Simulation summary

NiRhTa2V4 (Pm) by r2SCAN meta-GGA => polycrystalline shear wave velocity 3.098 km s⁻¹, Debye temperature from elastic constants 425.3 K
CaCo3O12V4 (Im-3), neutral cobalt on the vanadium site, 40-atom cell, chemical potentials of the pure elements by AM05 (remark: doubtful: it includes the strain energy of another functional's geometry) => energy of formation 3.98 eV
Cu2GeHgSe2Te2 (C2), substitutional arsenic impurity at the tellurium site, substituted fraction x = 1/8 by DFT (PBEsol) => DOS near EF (about ±0.4 eV) 0.276 states/eV per atom
Ni4ZnO5 (Immm), (001) surface, 21.9 Å film by r2SCAN meta-GGA (remark: not the ground state) => ionization energy 4.42 eV
Mg2PN3 (Cmc21), Co substituting for Mg, 1 in 12 by MACE-MPA-0 (machine-learned potential) => substitution energy 3.40 eV
Ag3Sn (P63/mmc), neutral Sn-on-Ag antisite, 24-atom cell, Sn-rich by PET-MAD-S 1.6 (machine-learned potential) => energy of formation 0.62 eV
AgCu2InSe4Ti (P-42m) by HSE06 hybrid DFT => computed energy gap 2.00 eV
Al3As5Ga3P (R3) by r2SCAN meta-GGA => volume 22.4 Å3/atom
AsPd2Se (P21/c) by DFT (PBEsol) => volume 17.6 Å3/atom
Pt3Se5Te5V2 (Cm), nanosheet, 2-layer by r2SCAN+rVV10 => DOS near EF (about ±0.2 eV) 0.202 states/eV per atom, spin polarization around the Fermi energy 30.08 %, maximum local spin moment 1.372 μB
CaFHO (Pmn21), (1 0 0) slab, 10.6 Å thick layer by TASK => ionization energy 5.99 eV
As3Ga3InP (Pmm2), neutral arsenic on the indium site, 32-atom cell, chemical potentials of the pure elements by HSE06 hybrid DFT (remark: doubtful: it includes the strain energy of another functional's geometry) => energy of formation 2.27 eV
Ni2SnZr2 (P42/mnm), (1 0 0) slab, 14.0 Å thick layer by vdW-DF => computed energy gap 0.00 eV
HfO2 (Pca21), Mg substituting for Hf, 1 in 8 by DFT (PBEsol) => total magnetic moment per cell 2 μB, maximum local spin moment 0.360 μB
ScAuAl (P-62c), neutral Al vacancy, 36-atom cell by vdW-DF3-opt2 => DOS near EF (about ±0.4 eV) 0.498 states/eV per atom
Y2Cu3Al2 (C2/m) by GAM => DOS near EF (about ±0.4 eV) 0.613 states/eV per atom
Pb3S3SeZn (Amm2) by HSEsol => computed energy gap 0.54 eV
CaTcF6 (Fm-3m) by r2SCAN meta-GGA => volume 18.2 Å3/atom
AsCd2Na2P (P-4m2) by PET-MAD-S 1.6 (machine-learned potential) => volume 22.3 Å3/atom
Al2La3Sn2 (Immm), (1 0 0) slab, 11.0 Å thick layer by WC (remark: doubtful: it includes the strain energy of another functional's geometry) => surface energy per unit area 1.15 J m⁻²
CaCu2P2Sr (P-3m1), (11-20) slab, 6.0 Å thick layer by PET-MAD-S 1.6 (machine-learned potential) => surface energy per unit area 1.19 J m⁻²
CoCuP (P4/nmm) by r2SCAN meta-GGA => DOS near EF (about ±0.4 eV) 0.514 states/eV per atom
MnTi4Zr (C2/m), (0 1 0) slab, 8.9 Å thick layer by DFT (PBEsol) => surface energy per unit area 1.97 J m⁻²
BeHg3Te4 (Amm2) by PET-OMat-S (machine-learned potential) => ΔHf -0.16 eV atom⁻¹
AsIn4P3 (I212121) by DFT (PBEsol) => computed widest gap in the density of states around EF 0.320 eV, computed occupied-unoccupied gap 0.320 eV
Se8Sn3Zr (P2/m) by r2SCAN+D3(BJ) => a 6.247 Å, unit-cell edge length b 7.646 Å, c-axis lattice parameter 6.627 Å
YAlSi (P-62m), (10-10) surface, 18.1 Å film by DFT-LDA => DOS near EF (about ±0.2 eV) 0.518 states/eV per atom
NbSe5Te3W3 (Cm) by HSE06 hybrid DFT => DOS near EF (about ±0.4 eV) 0.322 states/eV per atom
O12TeW3 (R-3) by DFT-LDA (remark: doubtful: it includes the strain energy of another functional's geometry) => ΔHf -2.19 eV atom⁻¹
Zr2NbIn (P4/mmm), (110) surface, 7.5 Å film by r2SCAN meta-GGA => mean nearest-neighbour distance 2.936 Å, film thickness t from the outermost nuclear positions 5.260 Å, closest atom–atom distance 2.821 Å
Cl5FLuY (I4mm) by DFT (PBEsol) => electron effective mass 0.65 m₀
CoMoNi2 (I4/mmm) by DFT (PBEsol) => DOS near EF (about ±0.4 eV) 1.087 states/eV per atom